First-principles data

## MoOBr₄_ads → MoOBr₃_ads + Br_ads on silicon-terminated Mo₃Si(110)
rev-vdW-DF2 results
remark: this method puts whole depositions too far uphill
ΔE_r (each adsorbed species calculated separately): -0.71 eV

## H transfer from adsorbed cyclo[CH₂CH₂CH₂CHCHCH] to the Cu(111) surface to form adsorbed chd, chd: 1,3-cyclohexadiene
rev-vdW-DF2 results
remark: not checked against measurements
ΔE_r (each adsorbed species calculated separately): 0.30 eV

## dissociation of NHNH* into NHN* and H* on N-terminated ε-TaN(101̄1)
r²SCAN+rVV10//rev-vdW-DF2 results
remark: not checked against measurements
ΔE_r (each adsorbed species calculated separately): -0.44 eV

## reaction Sc(cyclo[CCHCHCHCH])(Cp)* → Sc(Cp)* + cyclo[CCHCHCHCH]* on Al/Sc-terminated Al3Sc(111)
optB88-vdW//rev-vdW-DF2 results
remark: this method puts whole depositions too far uphill
ΔE_r (each adsorbed species calculated separately): 0.48 eV